one-shot HSE06 on r2SCAN+rVV10 orbitals and geometries gives a free-standing α-Al2O3(0001) thin film (corundum, R-3c, 8 cation layers) (indices based on a 4.8 × 4.8 × 13.0 Å unit cell, -2% in-plane biaxial strain, no adsorbates) (remark: not checked against measurements; the k-mesh can miss a band edge) an electron affinity (from the bulk band edge, mean of both faces) of -1.44 eV.

TASK gives an O vacancy near the interface of Al2O3 on 4H-SiC(0001) (3.1 Å into the amorphous Al2O3 from interface 2, the C face, (000-1), of 4H-SiC against Al2O3, at a site bonded to 3 Al) (remark: one site in one model; a nearby site is lower; a lower state of another sort isn't counted; a lower structure may be missing; the same calculation in HSE06 missed its lab check) an effective correlation energy U (charge +1) of 0.68 eV.

r2SCAN meta-GGA predicts that an O atom (neighbours Ga at 1.85 Å (which has 4 O), Ga at 1.87 Å (4 O), In at 2.21 Å (5 O); 2.94 Å from the defect) at an O vacancy (charge 0; the missing O was bonded to 2 In and 1 Ga; nearest metals Ga at 1.8 Å, In at 1.8 Å, In at 2.7 Å, Ga at 2.9 Å and Zn at 3.3 Å) in amorphous InGaZnO4 of low density (5.53 g/cm³) (remark: not checked against measurements; a learned potential made the glass; with the core hole its sign may differ) has an initial-state O 1s binding-energy shift (relative to its element's mean in the defect-free film) of 0.15 eV and an initial-state O 1s binding-energy shift (relative to the same atom without the defect) of 0.40 eV.

scalar-relativistic r2SCAN gives the titanium–tin neutral-atom pair in isolation (lowest state identified, spin-unrestricted SCF) a net number of unpaired spins (1.2 Å apart) of 2, a net number of unpaired spins (1.3 Å apart) of 2, a net number of unpaired spins (1.4 Å apart) of 2, a net number of unpaired spins (1.5 Å apart) of 2, a net number of unpaired spins (1.6 Å apart) of 2 and a net number of unpaired spins (1.8 Å apart) of 2.

r2SCAN-D4//ωB97X-D3(BJ) gives the gas-phase dissociative ionization e⁻ + Ir(thd) → Ir + thd⁺ (rearranged) + 2 e⁻ (thd: 2,2,6,6-tetramethyl-3,5-heptanedionato) (remark: not checked against measurements; includes a large, rough spin-orbit shift) a thermochemical threshold energy at 0 K of 9.60 eV.

r2SCAN ΔSCF predicts that interstitial N (N_i) in aluminum nitride (charge -1, atom: Al with 4 N at 1.75 to 1.90 Å, 1.7 Å from the defect) (remark: such values missed their lab check, which had only other elements) has a core-level Al 2p binding-energy shift (relative to the perfect crystal) of -1.14 eV, an initial-state part of the Al 2p shift (relative to the perfect crystal) of -1.09 eV and a final-state (screening) part of the Al 2p shift (relative to the perfect crystal) of -0.05 eV.

r2SCAN+rVV10 predicts that the reaction O-H* + MoO2Cl2 → O-MoO2Cl* + HCl (first ligand exchange) on rutile SnO2(110), hydroxylated with 4.7 terminal OH/nm² and 4.7 bridging OH/nm² (surface supercell of 1.29 nm²) (remark: sensitive to the slab's thickness) has a zero-point correction to the activation barrier (from the adsorbed state) of -0.21 eV, a zero-point correction to the transition-state energy (relative to the separated reactants) of -0.18 eV, a zero-point correction to the adsorption energy before reaction of 0.03 eV and a zero-point correction to the reaction energy (from the separated reactants to the separated products) of -0.12 eV.

r2SCAN-D4/SMD//B3LYP-D4 gives the breaking of the Si–O bond by an aqueous HF2⁻ ion in a SiF3-OSi(NH2)3 cluster representing silicon oxynitride (3 additional explicit water molecules, 1 M etchant, associative mechanism) (remark: this method missed its lab check) a Gibbs energy of the seventh transition state relative to the separated reactants (Si-O breaks, 25 °C) of -19.3 kJ/mol and a Gibbs energy of the product complex relative to the separated reactants (25 °C) of -63.1 kJ/mol.

HSE06 hybrid DFT gives an adatom of Au on free-standing monolayer 2H-MoS2 (remark: such values missed their lab check) a transition level above valence band (+1/0) of 0.74 eV, a transition level below conduction band (+1/0) of 1.48 eV, a transition level relative to the vacuum level (+1/0) of -5.63 eV, a transition level above valence band (0/-1) of 2.28 eV, a transition level below conduction band (0/-1) of -0.06 eV and a transition level relative to the vacuum level (0/-1) of -4.10 eV.

PBEsol (partly with r2SCAN force constants) + T-matrix and Boltzmann transport predicts that a Li interstitial (Li_i) in magnesium oxide (+1 charge state, 1 × 10²⁰ defects per cm³, excluding phonon scattering by free carriers) (remark: the same calculation in r2SCAN missed its lab check on dopants that give free carriers; the defect's scattering is probably a little low) has a mean phonon-defect scattering rate (2 THz) of 3.8 ns⁻¹, a mean phonon-defect scattering rate (3 THz) of 22 ns⁻¹, a mean phonon-defect scattering rate (4 THz) of 66 ns⁻¹, a mean phonon-defect scattering rate (6 THz) of 140 ns⁻¹, a mean phonon-defect scattering rate (8 THz) of 130 ns⁻¹ and a mean phonon-defect scattering rate (12 THz) of 190 ns⁻¹.

rev-vdW-DF2//r2SCAN+rVV10 predicts that the reaction Ru(tmm)(CO)3 → Ru(tmm)(CO)2* + CO (Ru(tmm)(CO)3 = tricarbonyl(trimethylenemethane)ruthenium) at a full inhibitor layer of HCOOH (bound by HCOOH + NH2* → CHO2* + NH3; 4.3 per nm²), less one molecule per cell, on amorphous Si3N4 with 4.3 NH2 and 4.3 NH per nm² (1.16 nm² cell) (remark: not checked against measurements; an unconfirmed saddle; its edge-sharing tetrahedra may be unusually reactive; one patch of a glass that a learned potential made; the slab has a lower form) has a transition-state energy (relative to the separated reactants) of 1.11 eV, an activation barrier (from the adsorbed state) of 1.64 eV and a shift of the transition-state energy by the inhibitor (inhibited less uninhibited surface, each at its best site) of 0.12 eV.

RPBE//r2SCAN+rVV10 predicts that the reaction SiH2Cl2(g) → SiHCl2* + H* (dissociative adsorption) at two neighbouring rebonded atoms at a step's foot (bare Ge and bare Ge) on stepped Si(001)-(2×1) with rebonded SB steps, H-terminated except at the reaction site (surface supercell of 4.73 nm²) (remark: not checked against measurements) has an adsorption energy before reaction (negative if bound) of 0.17 eV and a reaction energy (from the separated reactants to the product) of -1.35 eV.

r2SCAN+rVV10//rev-vdW-DF2 gives Mo(PF2)(PF3)2(a) → Mo(PF3)2(a) + PF2(a) on the molybdenum (110) surface (remark: this method puts whole depositions too far uphill) a reaction energy (each species adsorbed separately) of -1.28 eV.

CCSD(T)//ωB97X-D3(BJ) gives the gas-phase reaction between SiH4 and atomic O yielding SiH3 and OH by abstraction a reaction enthalpy at 298 K of -41.3 kJ/mol.

LAK + Landauer transport gives the rock-salt TiC(001) / bcc Mo(110) junction (written bottom/top, 5:7 surface unit cells matched, mismatch strain up to 1.5%, each crystal twisted by 9° from the previous one (close-packed rows)) (remark: the same calculation in r2SCAN missed its lab check on sharp joins of pure metals; an idealized interface) a specific resistance of 6.63 fΩ m², a mean electron reflection probability (incident from the lower TiC) of 61.7 %, a mean electron reflection probability (incident from the upper Mo) of 89.9 % and a Landauer conductance per area of 0.1143 ×10¹⁵ S/m².

r2SCAN+rVV10 predicts that Ge:Hf0.5Zr0.5O2 in the antipolar Pbca phase, 6.25 cation% Ge (+1% biaxial strain relative to the polar phase's (001) plane, lowest-energy orientation for this phase, one Hf15Zr15Ge2O64 SQS cell) has a mean Bader charge of Ge of 2.47 e, a mean Bader charge of Hf of 2.73 e, a mean Bader charge of Zr of 2.69 e and a mean Bader charge of O of -1.35 e.

r2SCAN-D4//ωB97X-D3(BJ) predicts that the separation of gas-phase In(SH) into neutral In and SH fragments (remark: not checked against measurements) has a bond dissociation energy at 0 K of 3.20 eV.

r2SCAN+rVV10 predicts that SiCl4 adsorbed on bare TiN(100) (coverage 0.86 per nm², reacted: split into SiCl3 (on Ti) and Cl (on Ti), 1 Si-Cl bond opened) (remark: this method missed its lab check; other products may be lower) has a reactive adsorption energy from the gas (negative if exothermic) of -2.68 eV.

DFT (PBEsol) gives the band of the antisymmetric stretch of H bonded to two Ga (mixed with the symmetric stretch of H bonded to two Ga; one mode per cell) at the reacting site after the step H2O(g) → OH* + H* (at an adatom and the nearest rest atom (bare Ga and bare Ga)) on clean GaN(0001)-2×2 with Ga adatoms (simulation cell of 1.0 nm²) (remark: not checked against measurements; the product may have lower forms; rough, from few k-points) an infrared intensity (per cell, summed over both in-plane directions) of 600 km/mol.

TASK on r2SCAN+rVV10 geometries predicts that a short-circuited SrRuO3/BaTiO3/SrRuO3 (001) capacitor with a tetragonal P4mm film and SrO-terminated electrodes (21-cation-layer film, TiO2 termination, SrRuO3 (cubic perovskite) strained to the film lattice, abrupt monodomain model) (remark: the same calculation in r2SCAN+rVV10 missed its lab check; includes any change in the interface's bonding) has a change in the electron barrier on polarization switching (pointing away from the electrode minus toward it) of 0.96 eV.

RPBE//rev-vdW-DF2 gives adsorbed CH3CH(CH)NC(CH3)N on Co(0001) (remark: the same calculation in rev-vdW-DF2 missed its lab check) a formation energy (against CH4(g), NH3(g) and H2(g)) of 7.32 eV.

PBEsol ΔSCF on r2SCAN+rVV10 geometries gives a surface O atom (bonded to 2 Si, and to Si of the adsorbate; 0.7 Å below the adsorbate-free surface's top heavy atom) beside intact adsorbed Si(nPr)(OMe)3 on dried amorphous SiO2, with strained, exposed Si and 1.4 free OH per nm² (coverage 0.69 per nm²) (remark: its lab check passed, but had no case like this; one small patch, and a learned potential made the glass; the surface is metastable, as it has a lower form) a core-level O 1s binding energy (from the vacuum level of the adsorbate-free surface, calibrated to one measured line) of 538.39 eV and a core-level O 1s binding-energy shift (relative to the substrate's own line) of 0.22 eV.

r2SCAN+rVV10//rev-vdW-DF2 predicts that the reaction PH* → H* + P* on Ru(0001) (remark: the same calculation in rev-vdW-DF2 missed its lab check) has an activation barrier from the adsorbed reactant of 0.19 eV.

transition-state theory on PBE0-D3(BJ) gives the gas-phase reaction Ta(NtBu)(NEt2)3 + NH3 → Ta(NtBu)(NH2)(NEt2)2 + HNEt2 (remark: not checked against measurements; the barrier from the reactants' complex may be much higher) a log10 of the rate per molecule in s⁻¹ under 100 Pa of the co-reactant (200 °C) of -2.3, a log10 of the rate per molecule in s⁻¹ under 100 Pa of the co-reactant (300 °C) of -1.6 and a log10 of the rate per molecule in s⁻¹ under 100 Pa of the co-reactant (400 °C) of -1.1.